First-principles data

tetragonal YSi2TaO8 in I-4m2, under uniaxial strain of -2% in the [100] direction by GGA-PBE => strain energy 5.230 meV atom⁻¹, axial stress under uniaxial loading (tensile positive) -7.266 GPa
trigonal PdNiAu2Sn4 in P-3m1, ε_biax = +2.4% in the (0001) plane, all other strains zero by MACE-MPA-0 (machine-learned potential) => strain energy 13.28 meV atom⁻¹, direction-averaged in-plane stress σip (positive for tension) 3.908 GPa
alpha-titanium aluminum carbide 312, (0001) biaxial strain, ε = -3% by PET-OMAD-S (machine-learned potential) => strain energy 26.86 meV atom⁻¹, direction-averaged in-plane stress σip (positive for tension) -12.05 GPa
orthorhombic TiGeO4 in Cmmm, ε_biax = +2% in the (100) plane, all other strains zero by GGA-PBE => strain energy 13.23 meV atom⁻¹, direction-averaged in-plane stress σip (positive for tension) 10.28 GPa